Task: estimate the PBEsol result for the Cd(i)^{0} defect in ilmenite cadmium metastannate (R-3) (40-atom supercell, elemental reference states) (remark: doubtful: the cell, or its vacuum, may be too small for this result).
Answer: formation energy E_f 2.50 eV

Q: What does HSE06@PBE give for the (100) facet of AlAsInP (Pmn2_1) (slab thickness = 4.1 Å)?
A: The valence band maximum below the vacuum level is 6.01 eV.

Task: estimate the HSE06 result for HfPt9Sn2 (P4/mmm).
Answer: near-Fermi-level density of states (DOS, window half-width ≈ 0.4 eV) 0.229 states/eV per atom

Task: estimate the SevenNet-l3i5+D3(BJ) (machine-learned potential) result for I2OSZr (P-1).
Answer: bulk modulus B0 19 GPa

Q: What does PBEsol give for the (11-20) facet of Co3Fe (R-3m) (slab thickness = 4.9 Å)?
A: The near-Fermi-level density of states (DOS, window half-width ≈ 0.2 eV) is 1.196 states/eV per atom, the near-EF spin polarization is -70.39 % and the maximum spin magnetic moment on a single atom is 2.949 Bohr magnetons.

Task: estimate the SOGGA11 result for K substituting for Ta in Ta2Si (I4/mcm) (1 in 16).
Answer: substitution energy E_sub 6.23 eV

Q: What does r2SCAN+D4 give for the K(i)^{0} defect in H5KRb4 (R-3m) (40 atoms/cell)?
A: The calculated largest Eg near the Fermi energy is 3.308 eV and the calculated HOMO-LUMO gap is 0.000 eV.

Q: What does PBEsol give for the P(Se) defect (3-fold site) in LaRh6Se8 (R-3) (1/16 substitution)?
A: The near-Fermi-level density of states (DOS, window half-width ≈ 0.4 eV) is 0.477 states/eV per atom.